Task: estimate the PET-OMat-S (machine-learned potential) result for monoclinic ZrGeSi (space group C2/c).
Answer: mean atomic volume 18 Å³/atom